Simulation summary

Q: What does rev-vdW-DF2 give for Ta3TiVC5 in R3m, #160?
A: The N(E) within ~0.4 eV of E_F is 0.365 states/eV per atom.

Task: estimate the HSE12s result for ordered Sc0.5Ga0.5N in C2/m, #12.
Answer: theoretical smallest direct gap 2.702 eV

Task: estimate the r2SCAN+SOC result for the Ag2CuInSe4 (100) surface in I-42m, #121 (7.1 Å film).
Answer: N(E) within ~0.2 eV of E_F 0.387 states/eV per atom

Task: estimate the DFT (r2SCAN) result for TaNbO5 in Cm, #8 (remark: doubtful: it relaxed to a cell whose proportions differ from the given one's by over 8%).
Answer: v_t (polycrystal) 2.241 km/s and Debye temperature from elastic wave velocities 289.2 K

Q: What does DD-r2SCANH give for BaH4O2I2 in C2/c?
A: The theoretical widest band gap in the vicinity of the Fermi level is 6.108 eV and the theoretical energy gap between occupied and unoccupied states is 6.108 eV.

Task: estimate the DFT (PBEsol) result for the FePt2Ni (100) surface in I-4m2, #119 (3.7 Å film) (remark: doubtful).
Answer: electron spin polarization in an energy window around E_F -50.63 %

Task: estimate the DFT-LDA result for TiSn3S5Se3 in Pm, #6.
Answer: ΔE_f -0.6 eV atom⁻¹

Q: What does DFT (r2SCAN) give for Rh on the Fe site (RhFe) in cubic perovskite SrFeO3 (25% Rh)?
A: The N(E) within ~0.4 eV of E_F is 0.280 states/eV per atom, the electron spin polarization in an energy window around E_F is -24.12 %, the total spin magnetic moment of the cell is 12.75 Bohr magnetons and the largest local magnetic moment (spin contribution) is 3.159 Bohr magnetons.

Q: What does DFT (PBEsol) give for In on the Sn site (InSn) in Zr6IrSn2 in P-62m, #189 (1 in 6)?
A: The N(E) within ~0.4 eV of E_F is 1.008 states/eV per atom.

Task: estimate the DFT (PBEsol) result for the ScNiAl4 (110) surface in P21/m, #11 (11.4 Å film).
Answer: surface energy per unit area 1.7 J/m2

Task: estimate the PET-OMat-S (machine-learned potential) result for TaMoSi in Ima2, #46.
Answer: arithmetic mean of the Voigt and Reuss shear moduli 115.2 GPa, isotropic Young's modulus in the Voigt–Reuss–Hill (VRH) scheme 295.4 GPa, ν (Hill average) 0.282, polycrystalline longitudinal sound velocity 5.888 km/s, v_t (polycrystal) 3.245 km/s and Debye temperature from elastic wave velocities 432.5 K

Q: What does DFT-LDA give for ordered Sn0.5Ge0.5Se2 in C2/c, #15 (remark: doubtful: it includes the strain energy of another functional's geometry)?
A: The ΔE_f is -0.2 eV atom⁻¹.